Computed values

crystal  system  functional  remark  quadrupole coupling C_Q of ¹⁷O [MHz]  field-gradient asymmetry η
melt-quenched amorphous InGaZnO$_{4}$ (quench rate 270 K/ps)  O atom (bonded to 2 Ga at 1.80 Å), defect-free, quenched sample 5  DFT-r2SCAN  such values missed their lab check; a learned potential made the glass; the sign means little, as η is near 1  -3.97  0.91